At the HSE06 level, trigonal aluminum indium antimonide (Al₅InSb₆) (P31m) shows an enthalpy of mixing ΔH_mix from the P63mc end members InSb and AlSb of 1.909 meV atom⁻¹.